Computed values

## antiperovskite Mg₃NP
DFT (LDA) results
formation energy: -0.8 eV per atom

## HfV₂O₄ [I4₁/amd]
TASK results
computed band gap: 2.0 eV

## Ba₂LaTaO₆ [R3̄], (101̄0) plane strained biaxially by +2.4%
B1WC results
computed band gap: 4.8 eV

## CdZn₃Se₄ [R3m], (112̄0) plane strained biaxially by +2.4%
DFT-HSE06 results
lattice constant a: 4.157 Å
lattice constant c: 41.43 Å
density: 5.125 g/cm³
mean distance to the nearest neighbour: 2.518 Å
shortest distance from Cd to its first shell of neighbours: 2.622 Å
longest distance from Cd to its first shell of neighbours: 2.690 Å